First-principles data

Within DFT-PBE, β-CoAl (+2% equibiaxial strain in (001)) is found to have a calculated density of 6.005 g/cc, an average nearest-neighbor distance of 2.490 angstrom, a minimum first-shell distance around Co of 2.490 angstrom, a maximum distance from Co to its first-shell neighbors of 2.490 angstrom and an out-of-plane strain ε_⊥ for the (001) orientation of -1.450 %. Experimentally, unstrained CoAl (Pm-3m) has a density of 6.04 g/cm³ (given as specific gravity).
ScGa2AlN4 (Pm) was studied in DFT-PBE, where its calculated density equals 4.558 g/cc, its average nearest-neighbor distance equals 1.948 angstrom, its lattice parameter a equals 5.251 angstrom, its lattice parameter b equals 3.268 angstrom, its unit cell dimension c equals 5.677 angstrom and its β (conventional cell) equals 90.39 deg.